Simulation summary

m-ZrO₂, carbon-for-oxygen substitution neighboring a magnesium-for-zirconium substitution, charge -1, spin 1/2, on the O site with 3 Zr at a mean 2.09 Å, about C1 symmetry, nucleus: O with 3 Zr at 2.04 to 2.13 Å, 2.81 Å from the atom with the most spin by HSE (remark: this charge is never the stable one) -> smallest-magnitude principal value of the ¹⁷O hyperfine tensor -2.99 MHz, ¹⁷O A-tensor eigenvalue of intermediate magnitude -3.13 MHz, largest-magnitude principal value of the ¹⁷O hyperfine tensor -7.28 MHz, A_iso^core(¹⁷O) 0.86 MHz